{"compound": "O vacancy–La complex (2 La in place of 2 neighbouring Hf) near the interface between monoclinic HfO2(001) and amorphous SiO2", "system": "d = 0.2 Å from interface 1 into m-HfO2", "method": "HSE06", "remark": "one site in one model; this method missed its lab check", "isotropic Si-29 hyperfine coupling of the atom with the most spin (charge state -1) [MHz]": -604.7}
{"compound": "amorphous SiO2 with 4.1 OH per nm²", "system": "band of the Si-O stretch of O bonded to Hf and Si (mixed with the antisymmetric Hf-O stretch of O bonded to Hf and Si; the lower in wavenumber of 2 such; one mode per cell) at the reacting site after the step (O)2HfCl2* + H2O → (O)2HfCl(OH)* + HCl (earlier: HfCl4 binds at O-H and loses Cl as HCl, then the grafted group loses Cl as HCl to another O-H), 1.5 nm² cell", "method": "r2SCAN+rVV10", "remark": "such values missed their lab check in r2SCAN+rVV10; one small patch, and a learned potential made the glass; the product may have lower forms", "harmonic wavenumber [cm-1]": 1028, "harmonic wavenumber with D in place of H [cm-1]": 1025}
{"compound": "clean α-Al2O3(0001)", "system": "surface Al atom (bonded to 3 O, and to C of the adsorbate; 0.3 Å above the adsorbate-free surface's top heavy atom) beside intact adsorbed CF2, surface coverage 0.73 nm⁻²", "method": "PBEsol ΔSCF on r2SCAN+rVV10 geometries", "remark": "its lab check passed, but had no case like this; at best metastable, as a reacted form is lower", "core-level Al 2p3/2 binding-energy shift (relative to the substrate's own line) [eV]": 0.07}
{"compound": "NH2 adsorbed on Ir(111) precovered with 6.8 CN per nm²", "system": "1.03 nm² cell", "method": "rev-vdW-DF2", "remark": "the search may have missed a lower arrangement of the layer", "shortest bond from adsorbate N to surface Ir [Å]": 2.05, "longest N-H bond length within the adsorbate [Å]": 1.04}
{"compound": "the aqueous cleavage of the Si-O bond of Si(OSiH3)2(OH)-OH (a cluster model of SiO2) by HO2⁻ (keeping its O-O bond)", "system": "3 further explicit waters, etchant at 1 mol/L, associative path", "method": "ωB97M-V/SMD//B3LYP-D4", "remark": "this method missed its lab check", "gas-phase electronic part of the Gibbs energy barrier at 25 °C [kJ/mol]": 79.6, "continuum solvation part of the Gibbs energy barrier at 25 °C [kJ/mol]": -6.0, "zero-point part of the Gibbs energy barrier at 25 °C [kJ/mol]": -6.3, "thermal enthalpy part of the Gibbs energy barrier at 25 °C [kJ/mol]": 0.9, "entropic (-TΔS) part of the Gibbs energy barrier at 25 °C [kJ/mol]": -1.5}
{"compound": "pristine anatase TiO2(101)", "system": "ordered monolayer of the sulfonic acid C4H10O3S (R-SO3H → RSO3* + H*, R = butyl, H* on a surface anion), packing density 2.58 molecules/nm², 1 per supercell", "method": "rev-vdW-DF2", "remark": "this kind of calculation missed its lab check; such changes were mostly too negative", "change in work function on coating (the step in the vacuum level, with no band bending) [eV]": -1.11}
{"compound": "hafnium dioxide (HfO2)", "space_group": "Pca2_1", "system": "titanium on the hafnium site paired with fluorine on the oxygen site (Ti_Hf–F_O), charge 0, spin 1/2, on the O site with 3 Hf at a mean 2.10 Å, about C1 symmetry, nucleus: F with 1 Ti at 2.15 Å and 2 Hf at 2.26 to 2.27 Å, part of the defect, 2.15 Å from the atom with the most spin", "method": "PBEsol on HSE06 geometries", "remark": "the electron may be partly the host's own; in a test radical the isotropic part was over 25% off the all-electron value", "isotropic ¹⁹F hyperfine coupling a [MHz]": -7.17, "axial ¹⁹F hyperfine coupling b (A∥ = a + 2b) [MHz]": 11.8}
{"compound": "a-In-Zn-O (cation ratio In:Zn = 1:1)", "system": "O atom (bonded to 2 In and 1 Zn; 3.23 Å from the defect) at interstitial H (charge +1; as a hydroxyl; nearest metals Zn at 2.5 Å, In at 2.6 Å, In at 2.6 Å, In at 2.7 Å and In at 3.1 Å)", "method": "HSE06 on r2SCAN geometries", "remark": "such values missed their lab check; a learned potential made the glass; includes a lasting rearrangement of the glass", "quadrupole coupling C_Q of ¹⁷O [MHz]": 5.42}